Within PBEsol ΔSCF on r2SCAN+rVV10 geometries, an O atom (bonded to C and Si, and to Si of the surface) of intact adsorbed SiMe3(OEt) on dried amorphous SiO2, with strained, exposed Si and 1.4 free OH per nm² (coverage 0.69 per nm²) (remark: its lab check passed, but had no case like this; one small patch, and a learned potential made the glass; the surface is metastable, as it has a lower form) is found to have an O 1s core-electron binding energy (CEBE) from the adsorbate-free substrate's vacuum level on a scale anchored to one measured line of 539.61 eV and an O 1s binding energy shift relative to the substrate peak of 1.43 eV.